Computed values

crystal  case  method  remark  ¹⁷O quadrupolar coupling constant C_Q [MHz]  asymmetry parameter of the nuclear quadrupole interaction
low-density a-InGaZnO4 model with ρ = 5.53 g·cm⁻³  O atom (bonded to 1 In and 2 Ga; 2.81 Å from the defect) at interstitial H (charge -1; as a hydroxyl; nearest metals Ga at 2.2 Å, Zn at 2.4 Å, In at 2.7 Å, Ga at 2.8 Å and Zn at 2.9 Å)  r²SCAN  such values missed their lab check; a learned potential made the glass; metals trap two of the electrons, and in HSE06 such forms are almost never as stable as charge +1; includes a lasting rearrangement of the glass  5.52  0.59